First-principles data

Calculations on DyAuSn [P6₃mc, #186] with r2SCAN meta-GGA yield a Fermi-level density of states of 0.12 per eV per atom.
Calculations on MgZrIrPt [F4̄3m, #216] with r2SCAN meta-GGA yield a Fermi-level density of states of 0.47 per eV per atom.
Calculations on Ni₂SnBi [Pmmn, #59] with r2SCAN meta-GGA yield a Fermi-level density of states of 0.56 per eV per atom.
With r2SCAN meta-GGA, we obtain for Sc2AuZn [Pmmn] a Fermi-level density of states of 0.30 per eV per atom.